r2SCAN+rVV10 gives SbSe$_{2}$ (space group C2/m, No. 12) a bulk modulus of 29 GPa.

DFT (r2SCAN) gives AuCu3-type LaPb$_{3}$ a bulk modulus of 52 GPa.

r2SCAN+rVV10 gives In$_{5}$P$_{3}$Te$_{3}$ (space group Pc, No. 7) a bulk modulus of 45 GPa.

DFT (r2SCAN) gives Ti$_{4}$Pb (space group I4/m, No. 87) a bulk modulus of 107 GPa.

DFT (r2SCAN) gives thallium(I) orthoborate (Tl$_{3}$BO$_{3}$) (space group P6$_{3}$/m, No. 176) a bulk modulus of 26 GPa.

DFT (r2SCAN) gives Ni$_{3}$(O$_{2}$)$_{4}$ (space group R$\bar{3}$, No. 148) a bulk modulus of 145 GPa.

r2SCAN+U gives MgNiSiO$_{4}$ (space group Imma, No. 74) a bulk modulus of 208 GPa.

r2SCAN+rVV10 gives CaF2 (space group Fm-3m) a bulk modulus of 93 GPa. In experiments on it, the bulk modulus is 82.7 GPa (cubic, single crystal).

DFT (r2SCAN) predicts that Zr$_{5}$N$_{4}$ (space group I4/m, No. 87) has a bulk modulus of 220 GPa.

DFT (r2SCAN) predicts that Ca$_{2}$Pt$_{2}$Ge (space group C2/c, No. 15) has a bulk modulus of 85 GPa.

DFT (r2SCAN) predicts that rubidium niobate (RbNbO$_{3}$) (space group C2/m, No. 12) has a bulk modulus of 73 GPa.

DFT (r2SCAN) gives FeRh5Ga4 (space group R-3m) a bulk modulus of 215 GPa.

DFT (r2SCAN) gives BaMg3Ga (space group P21/m) a bulk modulus of 28 GPa.

r2SCAN+rVV10 gives kotulskite (palladium monotelluride) a bulk modulus of 111 GPa.

DFT (r2SCAN) predicts that Ti$_{2}$VNi$_{12}$Al (space group P$\bar{6}$m2, No. 187) has a bulk modulus of 218 GPa.

DFT-PBEsol predicts that Y$_{2}$Mo$_{2}$C$_{3}$ (space group C2/m, No. 12) has a bulk modulus of 168 GPa.

r2SCAN+U gives NaCa4Ti4NbSi5O25 (space group P1) a bulk modulus of 126 GPa.

DFT (r2SCAN) gives Fe$_{5}$Al$_{4}$Si (space group P4/mmm, No. 123) a bulk modulus of 159 GPa.

r2SCAN+rVV10 gives cobalt monoboride (CoB) (space group Pnma, No. 62) a bulk modulus of 332 GPa.

r2SCAN+U predicts that Sr2MnSn2O8 (space group C2/m) has a bulk modulus of 116 GPa.

DFT (LDA) gives Cr2GaC MAX phase (space group P63/mmc) a bulk modulus of 218 GPa. In experiments on Cr2GaC (P63/mmc), the bulk modulus is 188 GPa (MAX phase).

DFT (r2SCAN) gives Gd$_{4}$Mg$_{3}$Rh$_{2}$ (space group P2/m, No. 10) a bulk modulus of 49 GPa.

DFT (r2SCAN) gives YSc4O (space group Cmcm) a bulk modulus of 67 GPa.

DFT (r2SCAN) gives LaB5C (space group P4mm) a bulk modulus of 198 GPa.

r2SCAN+U gives K$_{3}$NaFe$_{2}$O$_{8}$ (space group P$\bar{3}$m1, No. 164) a bulk modulus of 35 GPa.

DFT (r2SCAN) predicts that Co$_{15}$B$_{16}$Sb (space group Cm, No. 8) has a bulk modulus of 276 GPa.

DFT (r2SCAN) gives Li$_{2}$CuCoO$_{4}$ (space group Imma, No. 74) a bulk modulus of 155 GPa.

DFT (r2SCAN) predicts that KV$_{8}$O$_{14}$ (space group Pmc2$_{1}$, No. 26) has a bulk modulus of 152 GPa.

DFT (r2SCAN) predicts that L12 ScIn$_{3}$ has a bulk modulus of 65 GPa.

DFT (r2SCAN) gives Ce2ZrO6 (space group P-3m1) a bulk modulus of 207 GPa.

DFT (r2SCAN) gives Magnéli phase Ti$_{6}$O$_{11}$ a bulk modulus of 202 GPa.

DFT (r2SCAN) predicts that CaAu$_{10}$Zn$_{2}$ (space group Fmmm, No. 69) has a bulk modulus of 118 GPa.